Simulation summary

| Compound | Space group | Method | Remark | ΔE_mix vs. P213 PdSi and P213 PdGe [meV/atom] |
|---|---|---|---|---|
| Pd4Si3Ge | R3 | revPBE | doubtful: it includes the strain energy of another functional's geometry | 6.913 |